Calculations on P<sub>2</sub>Se<sub>2</sub>S (C2, monoclinic) with r2SCAN, of the electrons alone yield a refractive index n of 2.649 and a double refraction of 0.760.
Calculations on PrBiO<sub>3</sub> (Pnma, orthorhombic) with r2SCAN, of the electrons alone, at long wavelengths yield a refractive index n of 2.430 and a double refraction of 0.122.
In the lab, AgI (P63mc) shows a refractive index of 2.22 (printed as n_e). In the lab, AgI (iodyrite, P63mc) shows a size of the birefringence of 0.01 (single crystal, at 589 nm). With r2SCAN, of the electrons alone, we obtain for AgI (Fm-3m, cubic) a refractive index n of 2.541 and a double refraction of 0.000.
With r2SCAN, of the electrons alone, at long wavelengths, we obtain for BaTa<sub>2</sub>O<sub>6</sub> (P4/mmm, tetragonal) a refractive index n of 2.218 and a double refraction of 0.030.
With r2SCAN, of the electrons alone, at long wavelengths, we obtain for NaCdF<sub>3</sub> (R3c, rhombohedral) a refractive index n of 1.482 and a double refraction of 0.003.
With r2SCAN, of the electrons alone, at long wavelengths, we obtain for cubic Cu<sub>3</sub>N a refractive index n of 3.540 and a double refraction of 0.000.
With PBEsol, of the electrons alone, we obtain for TlBaLaF<sub>6</sub> (I4mm, tetragonal) a refractive index n of 1.652 and a double refraction of 0.022.
Calculations on HfMo<sub>2</sub>O<sub>8</sub> (P4/nnc, tetragonal) with r2SCAN, of the electrons alone, at long wavelengths yield a refractive index n of 1.970 and a double refraction of 0.014.
Calculations on 2H-LiNbS<sub>2</sub> with r2SCAN, of the electrons alone, at long wavelengths yield a refractive index n of 3.403 and a double refraction of 1.243.
With r2SCAN, of the electrons alone, at long wavelengths, we obtain for CsBaIF<sub>2</sub> (I4mm, tetragonal) a refractive index n of 1.661 and a double refraction of 0.056.
When PbO (Pbcm) is measured, the refractive index is 2.5 (massicot) and the size of the birefringence is 0.2 (massicot). Calculations on β-PbO (Pbcm) with r2SCAN, of the electrons alone, at long wavelengths yield a refractive index n of 2.393 and a double refraction of 0.211.
With r2SCAN, of the electrons alone, at long wavelengths, we obtain for PbBeO<sub>2</sub> (C222<sub>1</sub>, orthorhombic) a refractive index n of 2.245 and a double refraction of 0.099.
Experiment gives Sb2S3 (Pnma) a refractive index of 3.308 (at 1550 nm, crystalline state, ellipsometry). Experiment gives Sb2S3 (stibnite, Pnma) a size of the birefringence of 0.22 (single crystal, at 656 nm, difference of two measured principal indices). Calculations on Sb<sub>2</sub>S<sub>3</sub> (P2<sub>1</sub>/m, monoclinic) with r2SCAN, of the electrons alone, at long wavelengths yield a refractive index n of 3.092 and a double refraction of 0.807.
With r2SCAN, of the electrons alone, at long wavelengths, we obtain for RbScO<sub>2</sub> (R-3m, rhombohedral) a refractive index n of 1.935 and a double refraction of 0.128.
Calculations on Sn<sub>2</sub>O<sub>3</sub> (Pmn2<sub>1</sub>, orthorhombic) with LDA, of the electrons alone yield a refractive index n of 2.518 and a double refraction of 0.349.
With r2SCAN, of the electrons alone, at long wavelengths, we obtain for CsLi<sub>2</sub>Re<sub>3</sub>O<sub>12</sub> (R-3c, rhombohedral) a refractive index n of 1.577 and a double refraction of 0.027.
With r2SCAN, of the electrons alone, we obtain for BaAg2S2 (P-3m1) a refractive index n of 2.534 and a double refraction of 0.025.
Calculations on Sc3Ga3Al2O12 (Ia-3d) with r2SCAN, of the electrons alone, at long wavelengths yield a refractive index n of 1.994 and a double refraction of 0.000.
With r2SCAN, of the electrons alone, at long wavelengths, we obtain for ThPoO<sub>4</sub> (P4/mmm, tetragonal) a refractive index n of 2.456 and a double refraction of 0.047.
With LDA, of the electrons alone, at long wavelengths, we obtain for TlCa<sub>2</sub>SbTe<sub>4</sub> (Cmmm, orthorhombic) a refractive index n of 4.823 and a double refraction of 0.444.
Calculations on LiY2AgS4 (C2/m) with r2SCAN, of the electrons alone yield a refractive index n of 2.457 and a double refraction of 0.158.
With r2SCAN, of the electrons alone, we obtain for LuCuSe<sub>2</sub> (P2/m, monoclinic) a refractive index n of 2.909 and a double refraction of 0.079.
As measured, PbF2 (Pnma) has a refractive index of 1.847 (9-coordinated Pb, at 589 nm, mean over crystal directions if anisotropic). With r2SCAN, of the electrons alone, at long wavelengths, we obtain for α-PbF2 (Pnma) a refractive index n of 1.854 and a double refraction of 0.035.
With r2SCAN, of the electrons alone, at long wavelengths, we obtain for Na<sub>2</sub>O<sub>2</sub> (P-62m, hexagonal) a refractive index n of 1.537 and a double refraction of 0.162.